Simulation summary

monoclinic LaSbO4 (#15), point defect Bi_La, on 1 of 8 sublattice sites by r²SCAN → cell length a 7.192 Å, b-axis lattice constant 11.30 Å, length of lattice vector c 5.094 Å, mean distance between the dopant and its 8 nearest neighbours 2.557 Å, volume change per atom -0.390 %
CaCu5-type YCo5, point defect Cu_Co (6-fold site), 3.33% Cu substitution by GGA-PBEsol → cell length a 4.833 Å, length of lattice vector c 3.896 Å, mean distance between the dopant and its 6 nearest neighbours 2.412 Å, volume change per atom 0.213 %
hexagonal Si3C (#187), point defect O_C, on 1 of 8 sublattice sites by r²SCAN → cell length a 3.487 Å, length of lattice vector c 11.89 Å, average distance from the impurity site to its closest neighbour 1.389 Å, volume change per atom 2.979 %
orthorhombic Au3Cu12Zn11Ag (#42) by r²SCAN → cell length a 11.28 Å, b-axis lattice constant 11.30 Å, length of lattice vector c 11.24 Å
monoclinic Ti8C3N4 (#12) by r²SCAN → cell length a 8.528 Å, b-axis lattice constant 8.537 Å, length of lattice vector c 6.026 Å
hexagonal Co2PdNi (#187), point defect Ga_Ni, 12.5% Ga substitution by GGA-PBEsol → cell length a 2.571 Å, length of lattice vector c 16.38 Å, mean distance between the dopant and its 12 nearest neighbours 2.568 Å, volume change per atom 0.752 %
FeGe2, film, in (100) orientation,, ~9 Å thick by GGA-PBEsol → cell length a 4.880 Å, b-axis lattice constant 5.807 Å, nearest-neighbor distance averaged over all atoms 2.394 Å, vertical distance between the top and bottom atoms 7.610 Å
triclinic Ag5Al2 (#2) by r²SCAN → cell length a 4.935 Å, b-axis lattice constant 6.834 Å, length of lattice vector c 7.408 Å
rhombohedral LiLa2FeO6 (#148), point defect P_Li, on 1 of 4 sublattice sites by r²SCAN (remark: not the ground state) → cell length a 5.462 Å, length of lattice vector c 13.13 Å, mean distance between the dopant and its 6 nearest neighbours 1.725 Å, volume change per atom 0.878 %
hexagonal LaRh6Ge4 (#187), point defect Si_Ge (9-fold site), 12.5% Si substitution by r²SCAN → cell length a 7.152 Å, length of lattice vector c 3.874 Å, mean distance between the dopant and its 9 nearest neighbours 2.480 Å, volume change per atom -0.889 %
Cu3AsS4 (P-43m) by r²SCAN → cell length a 5.260 Å
monoclinic LaPtNi2 (#12) by r²SCAN → cell length a 8.970 Å, b-axis lattice constant 5.179 Å, length of lattice vector c 9.078 Å
cubic LiWF6 (#225), point defect O_F, on 1 of 24 sublattice sites by GGA-PBEsol → cell length a 7.827 Å, mean distance between the dopant and its 2 nearest neighbours 1.923 Å, volume change per atom -0.056 %
orthorhombic MnPd5 (#38) by GGA-PBEsol → cell length a 4.470 Å, b-axis lattice constant 8.179 Å, length of lattice vector c 4.739 Å
rhombohedral LiIrF6 (#148), point defect Mg_Li, on 1 of 4 sublattice sites by r²SCAN → cell length a 4.999 Å, length of lattice vector c 13.65 Å, mean distance between the dopant and its 6 nearest neighbours 1.983 Å, volume change per atom 0.879 %
Ni2SeS3, point defect P_Se in a sheet, on 1 of 6 sublattice sites by r²SCAN → cell length a 6.666 Å, vertical distance between the top and bottom atoms 2.842 Å, mean distance between the dopant and its 3 nearest neighbours 2.236 Å, per-atom area change ΔA/A_0 -1.196 %